Simulation summary

the gas-phase reaction Mo(C2H4)(CO)5 → Mo(C2H4)(CO)4 + CO was studied in r²SCAN-D4//PBE0-D3(BJ) (remark: this method missed its lab check), where its bond dissociation enthalpy at 298 K equals 153.5 kJ/mol.